{"formula": "amorphous HfO₂ with a surface OH density of 6.7 nm⁻²", "case": "surface O atom (bonded to 2 Hf; 1.0 Å below the adsorbate-free surface's top heavy atom) beside the adsorbed product of the step O-H* + O-Hf(NEtMe)3* → (O)2Hf(NEtMe)2* + HNEtMe (earlier: Hf(NEtMe)4 binds at O-H and loses NEtMe as HNEtMe), adsorbate coverage of 0.84 per nm²", "xc": "r2SCAN on r2SCAN+rVV10 geometries", "remark": "one small patch, and a learned potential made the glass; the product may have lower forms", "Bader charge of O (ground state) [e]": -1.25, "Bader charge of O (with the core hole, counting its charge) [e]": -0.74}